1. metallic rhodium (space group Fm$\bar{3}$m, No. 225), [1$\bar{1}$2]-oriented step edge on the (110) face, not reconstructed, height of one monolayer: PBEsol (remark: the same calculation in r2SCAN+rVV10 missed its lab check; not converged with the slab's thickness or the k-mesh) line energy of an isolated step (extrapolated from terraces 4.4 to 13.1 Å wide) 61.0 meV/Å